Computed values

crystal, symmetry, case, functional, remark, substitution energy [eV]
K3TaO8, I-42m, "Rb substituting for K (8-fold site), 1 in 6", DFT-LDA, doubtful: it includes the strain energy of another functional's geometry, 0.09
rhombohedral ordered In0.5Ga1.5O3, R3, "scandium incorporated on the indium sublattice (Sc_In), 1 in every 4 substituted", AM05, doubtful: it includes the strain energy of another functional's geometry, -5.07
hexagonal Hf2S, P6_3/mmc, "tantalum incorporated on the hafnium sublattice (Ta_Hf), 1 in every 16 substituted", PET-MAD-S 1.6 (machine-learned potential), -, 0.90
trigonal Ga3AlN2P2, P3m1, "carbon incorporated on the nitrogen sublattice (C_N) (next to 3 Al and 1 Ga), 1 in every 8 substituted", GGA-PBEsol, -, 1.92
chalcopyrite-type NaPN2, -, "silicon incorporated on the phosphorus sublattice (Si_P), 1 in every 8 substituted", GGA-PBEsol, -, 0.84
trigonal SnGe3Si8, P3m1, "aluminum incorporated on the silicon sublattice (Al_Si) (site 4 of 8), 1 in every 24 substituted", GGA-PBE, -, 0.31
CuAu-ordered CuInSe2, -, "tin incorporated on the indium sublattice (Sn_In), 1 in every 8 substituted", r²SCAN, -, 1.37
monoclinic ZrTi2PtSi4, Pm, "aluminum incorporated on the silicon sublattice (Al_Si) (site 1 of 4), 1 in every 16 substituted", optB88-vdW, doubtful: it includes the strain energy of another functional's geometry, -0.39
tetragonal BaCu2As2, I4/mmm, "palladium incorporated on the copper sublattice (Pd_Cu), 1 in every 10 substituted", PET-OMAD-S (machine-learned potential), -, -0.59
orthorhombic Si4C3Ge, Amm2, "indium incorporated on the silicon sublattice (In_Si) (next to 4 C), 1 in every 16 substituted", GGA-PBEsol, -, -0.12
lithium niobite (LiNbO2), -, "nitrogen incorporated on the oxygen sublattice (N_O), 1 in every 16 substituted", r²SCAN, -, 3.25
Sc4InAl2GaN8, P2/m, "Si substituting for Al, 1 in 4", DFT-LDA, doubtful: it includes the strain energy of another functional's geometry, 1.71